1. Si1 Ti1 Zr1 (I4/mmm): LDA (remark: doubtful: it includes the strain energy of another functional's geometry) enthalpy of formation -0.8 eV/atom